GaAs, Cu_Ga-O_As, charge -1, atom: Cu with 3 As at 2.30 Å, part of the defect by DFT (r2SCAN) => ground-state q_Bader(Cu) 0.18 e
amorphous In-Ga-O with In:Ga = 1:2, O atom (bonded to 1 In and 2 Ga; to 2 In and 1 Ga without the defect; 1.89 Å from the defect) at an O vacancy holding one H (charge +1; as H on metal; the missing O was bonded to 3 Ga; nearest metals Ga at 1.9 Å, Ga at 1.9 Å, Ga at 2.6 Å, In at 3.2 Å and Ga at 3.3 Å) by DFT (r2SCAN) (remark: not checked against measurements; a learned potential made the glass; without the cell's charged background, about 0.2 eV higher per unit of positive charge; with the core hole its sign may differ) => initial-state O 1s core-level binding energy shift relative to the O average in the defect-free film -0.11 eV, O 1s binding energy shift in the initial-state approximation, relative to the same atom without the defect 0.17 eV
organosilicate glass (SiCOH) with one methyl group to three Si (modelled as Si30C10O55H30), reaction Si-CH3 + HBr → Si-Br + CH4 of one molecule with one Si-CH3 bond, at one 1.83 Å bond picked for a low transition state, with the attacked Si bonded to 3 O and 1 C, and the leaving C to 3 H and 1 Si at angles of 110°, 110° and 112° to the bond by r²SCAN+rVV10 (remark: this method missed its lab check on reaction energies; the glass is a bond-switching model) => reaction energy (relative to the gas-phase molecule and pristine glass, by-product in the gas phase, negative if exothermic) -0.92 eV
the aqueous cleavage of the Ge-Si bond of Ge(SiH3)(OH)F-SiH3 (a cluster model of SiGe) by F⁻, 3 further explicit waters, etchant at 1 mol/L, associative path by r²SCAN-D4/SMD//B3LYP-D4 (remark: this method missed its lab check; no saddle was found, so a constrained structure stands in for it) => Gibbs energy of activation Δ‡G for TS1 measured from the isolated reactants (formation of the Ge-F bond, 25 °C) 33.2 kJ/mol
GaN, Rh_Ga center, charge -1, spin 3/2, about C3v symmetry, nucleus: Ga with 4 N at 1.90 to 1.97 Å, 3.19 Å from the atom with the most spin, mean of 3 alike by PBEsol on HSE06 geometries => e²qQ/h for ⁶⁹Ga -12.5 MHz, Voronoi spin population of the atom 0.009 electrons
AlN, Ge_Al-Zn_Al, charge -1, spin 1/2, about C1 symmetry, nucleus: Ge with 4 N at 1.90 to 2.00 Å, part of the defect and with the most spin by DD-PBE0 on HSE06 geometries (remark: this charge is never the stable one; the isotropic part lacks core polarization) => ⁷³Ge Fermi contact hyperfine interaction -516 MHz, uniaxial part (A∥ − A_iso)/2 of the Ge-73 hyperfine tensor -9.15 MHz
orthorhombic Sb2Se3 in Pnma, As on Se's site, on the 4c site with 5 Sb neighbours at a mean 3.00 Å by DD-RSH-CAM (remark: an unsure finite-size correction; this method missed its lab check) => (5+/1−) defect level above the top of the valence band 0.44 eV, (5+/1−) defect level below the bottom of the conduction band 0.94 eV
beta-Ga2O3 in C2/m, No. 12, Se_O center, on O bonded to 4 Ga at 2.01 Å on average, magnetization 0 μB per cell at charge +6 and 1 μB per cell at charge +5 by DFT (r2SCAN) (remark: it has rearranged away from the named sites; one charge is never the lowest (negative U); an unsure charge correction; this method missed its lab check) => (6+/5+) defect level above the top of the valence band 0.31 eV, (6+/5+) defect level below the bottom of the conduction band 2.71 eV
sapphire (Al2O3), Ca_Al-Cu_i, charge +2, spin 1, about C1 symmetry, nucleus: O with 1 Cu at 1.92 Å and 4 Al at 1.95 to 2.11 Å, 1.92 Å from the atom with the most spin by hybrid DFT (HSE06) => isotropic ¹⁷O HFCC -19.0 MHz, ¹⁷O anisotropic hfi parameter (A∥ − a)/2 -15.3 MHz, oxygen-17 quadrupole coupling constant (QCC) -3.65 MHz, nuclear quadrupole coupling asymmetry η 0.80, Voronoi spin population of the atom 0.162 electrons, Ns↑ − Ns↓ in the atom's PAW sphere 0.006 electrons
2H-WSe2 in P63/mmc, O on Se's site next to P on Se's site, 2H polytype, at the measured lattice, charge 0, C1 symmetry, local vibrational mode: the 3rd highest of 7 by hybrid DFT (HSE06) => harmonic vibrational frequency 492 cm⁻¹
baddeleyite-type HfO2, Mg_Hf-Li_i, charge -1, atom: Mg with 6 O at 2.01 to 2.31 Å and 1 Li at 2.30 Å, part of the defect by PBEsol ΔSCF on r²SCAN geometries (remark: such values missed their lab check, which had only other elements; the frozen core may make Mg's shifts 10 to 20% too large) => Mg 2p BE shift referenced to the magnesium-on-hafnium defect with charge -2 0.12 eV
gaseous As(O)H2, name: dihydridooxoarsenic by G0W0@ωB97X-D3(BJ)//ωB97X-D3(BJ) (remark: not checked against measurements) => electron binding energy of occupied level 13, numbered downward from the highest with degenerate levels taken together 30.0 eV
amorphous In-Zn-O with In:Zn = 5:1, Zn atom (bonded to 5 O; 3.66 Å from the defect) at interstitial H (charge -1; as H on metal; nearest metals In at 1.8 Å, In at 2.1 Å, In at 2.8 Å, In at 3.1 Å and In at 3.2 Å) by DFT (r2SCAN) (remark: not checked against measurements; a learned potential made the glass; usually not the lowest form at this charge; without the cell's charged background, about 0.2 eV higher per unit of positive charge; with the core hole its sign may differ) => initial-state Zn 1s core-level binding energy shift relative to the Zn average in the defect-free film -0.07 eV, Zn 1s binding energy shift in the initial-state approximation, relative to the same atom without the defect -0.03 eV
α-cristobalite SiO2(101) slab bearing 4.9 single silanols (≡Si-OH) per square nanometer of surface, band of the antisymmetric N-C stretch of CH3 bonded to N (mixed with the rock of CH3 bonded to N; the 3rd highest in wavenumber of 3 such; one mode per cell) at the reacting site after the step Hf-O-H* + SiH(NMe2)3 → Hf-O-SiH(NMe2)2* + HNMe2 (earlier: HfCl4 binds at O-H and loses Cl as HCl, then H2O replaces the grafted group's Cl with OH, releasing HCl (three times)), 1.6 nm² supercell by rev-vdW-DF2 (remark: such values missed their lab check in r2SCAN+rVV10; the product may have lower forms) => harmonic frequency 1035 cm⁻¹
aqueous conversion of [Ba(H2PO4)(H2O)8]⁺ (capped square antiprismatic, singlet, ligand bound by 1 phosphoryl O, protonated at phosphoryl O ×2) to [Ba(H2PO4)(H2O)7]⁺ (dodecahedral, singlet, ligand bound by 1 phosphoryl OH, protonated at coordinated phosphoryl O and phosphoryl O), balanced by liquid water; ligand, in any protonation state: phosphate by ωB97M-V/SMD//B3LYP-D4 with no outer waters (remark: not checked against measurements) => standard Gibbs energy change (ΔG°, 25 °C) -7.3 kJ/mol
B2H6 on free-standing single-layer h-BN, molecular adsorption, coverage 0.74 nm⁻² by HSE06-D3//r²SCAN+rVV10 (remark: not checked against measurements) => ΔE_ads (negative means binding) -0.25 eV